DFT results

r2SCAN+U run on MnCs2O3 in C2/m, no. 12 finished: energy of formation = -1.72 eV/atom
r2SCAN run on RhLaGe in P213, no. 198 finished: energy of formation = -0.96 eV/atom
r2SCAN run on Al2Ni3Fe3Si12 in Imm2, no. 44 finished: energy of formation = -0.22 eV/atom
r2SCAN run on CaNa2O2 in Pnma, no. 62 finished: energy of formation = -1.99 eV/atom
HSEsol run on LiAlSe2 in Pmc21 finished: energy of formation = -1.22 eV/atom
r2SCAN run on CuAg3F5 in P4/mbm, no. 127 finished: energy of formation = -1.36 eV/atom
PBE run on Be2ThC2 in Fddd, no. 70 finished: energy of formation = -0.12 eV/atom
r2SCAN run on Re2CaO7 in Cmc21, no. 36 finished: energy of formation = -2.03 eV/atom